Simulation summary

DFT-r2SCAN run on Y2Ir3Ge4 (No. 64) finished: volume-normalized absorption cross section of a small nanosphere in water (400–700 nm) = 15 μm²/μm³, volume-normalized absorption cross section of a small nanosphere in water (700–1350 nm) = 5.7 μm²/μm³
DFT-r2SCAN run on Zr9Co2P4 (No. 127) finished: electronic density of states at the Fermi level N(EF) = 0.58 per eV per atom
DFT-r2SCAN run on Rb3RhO3 (Cmcm) finished: density of states effective mass for electrons = 11 m0, effective DOS Nc (T = 300 K) = 8.7e+20 per cm³, energy offset of the second conduction band from the first = 0.00 eV, effective mass (holes) = 7.2 m0, hole DOS effective mass = 8.2 m0, effective density of states for holes at room temperature = 5.9e+20 per cm³
DFT-HSE06 run on Ag4SnF10 (No. 87) finished: largest sphere-integrated Ag moment magnitude = 0.35 μ_B, largest sphere-integrated F moment magnitude = 0.19 μ_B
DFT-HSE06 run on WFe4Ge (No. 74) finished: calculated E_gap = 0.00 eV
r2SCAN+U run on VP2O7 (No. 15) finished: VB1–VB2 splitting in the spin channel of the VBM = 1.83 eV
DFT-r2SCAN run on La5Gd3O12 (P1) finished: effective density of states for holes at room temperature = 3.7e+20 per cm³, VB1–VB2 splitting in the spin channel of the VBM = 0.00 eV, separation of the valence-band edges of the two spin channels = 0.06 eV
DFT-HSE06 run on barium bromosilicate (No. 15) finished: calculated E_gap = 5.79 eV
DFT-r2SCAN run on La2RhP (Amm2) finished: solar absorptance of an opaque sample = 49 %, luminous transmittance T_lum for a 10 nm thin film = 27 %, width of the hyperbolic region = 0.00 eV, mean interband ε″ (800–2500 nm) = 31
DFT-r2SCAN run on NaLuP2S6 (P-1) finished: valence-band separation Ev1 − Ev2 = 0.15 eV
DFT-r2SCAN run on C6H5O3N (No. 4) finished: r2SCAN-calculated gap in the absence of spin-orbit effects = 2.90 eV
r2SCAN+rVV10 run on C22H4F10N4O2 (P-1) finished: number of 2p electrons per nitrogen atom in filled states = 3.3, centroid of the occupied N 2p PDOS (E_VBM = 0) = -3.81 eV, number of 2p electrons per fluorine atom in filled states = 5.2, centroid of the occupied F 2p PDOS (E_VBM = 0) = -6.56 eV
r2SCAN+rVV10 run on NaTlTiCl6 (P312) finished: hull distance = 56 meV/atom, cohesive energy Ec = 3.60 eV/atom, mass density = 3.21 g cm⁻³, formation energy E_f calculated with spin–orbit coupling (SOC) = -1.770 eV/atom
DFT-r2SCAN run on RaGaSiH (No. 156) finished: number of 4s electrons per gallium atom in filled states = 1.1, centroid of the occupied Ga 4s PDOS (E_VBM = 0) = -6.70 eV, number of 4p electrons per gallium atom in filled states = 2.3, centroid of the occupied Ga 4p PDOS (E_VBM = 0) = -3.37 eV, number of 3p electrons per silicon atom in filled states = 3.4, centroid of the occupied Si 3p PDOS (E_VBM = 0) = -1.51 eV
r2SCAN+rVV10 run on RbAgTiTe3 (No. 11) finished: Rb-site Vzz = -2.03 ×10²¹ V/m², ηQ(Rb) = 0.46, Rb quadrupolar coupling magnitude = 6.54 MHz, maximum rubidium nuclear quadrupole resonance (NQR) frequency = 3.38 MHz, Ag-site Vzz = 0.64 ×10²¹ V/m², ηQ(Ag) = 0.62
r2SCAN + spin-orbit coupling run on MgCrIr2 (No. 123) finished: μ_orb of Cr (spins ∥ b) = 0.051 μ_B, orbital moment μL of Cr for spins parallel to the c axis = 0.055 μ_B